Computed values

Formula & System & Method & ECN of Be & Average bond length l_av of Be [angstrom] & ECN of Hf & Average bond length l_av of Hf [angstrom] & ECN of O & Average bond length l_av of O [angstrom] \\
\hline
polar Pca2₁ HfO2 containing Be on 3.12% of cation sites together with compensating O-site vacancies on 1.56% of O sites & (111)-oriented film at -2% biaxial strain, single Hf31BeO63 special quasirandom structure & r2SCAN+rVV10 & 3.0 & 1.565 & 6.7 & 2.112 & 3.3 & 2.087 \\